DFT results

GGA-PBE run on trigonal Si6CGe5 (P3m1) finished: length of lattice vector a = 3.846 Å, c-axis lattice parameter = 18.88 Å
GGA-PBEsol run on tetragonal Ga3P2As (I-4m2), (100) slab, 5.8 Å thick layer finished: E_surf = 0.86 J m-2
r²SCAN run on Zr2N (P42/mnm) finished: electronic density of states near the Fermi level (within about 0.4 eV) = 0.460 states/eV per atom
r2SCAN+rVV10 run on hexagonal HfSeTe (P-6m2) finished: electronic density of states near the Fermi level (within about 0.4 eV) = 0.305 states/eV per atom
HSE06@PBE run on rock-salt RbF, (001) slab, 8.6 Å thick layer finished: ionisation energy = 7.46 eV
GGA-PBE run on orthorhombic copper zinc oxide Cu2ZnO4 (Fddd), F_i⁰, supercell size: 28 atoms finished: M_tot per cell = 1 μB, maximum local spin moment = 0.353 μB
PET-OMat-S (machine-learned potential) run on orthorhombic TiNiSi (Pnma), (100) surface, 6.2 Å film finished: E_surf = 2.46 J m-2
PW91 run on orthorhombic platinum nickel silicide PtNiSi2 (Pmn21), (100) slab, 7.0 Å thick layer finished: electronic density of states near the Fermi level (within about 0.2 eV) = 0.436 states/eV per atom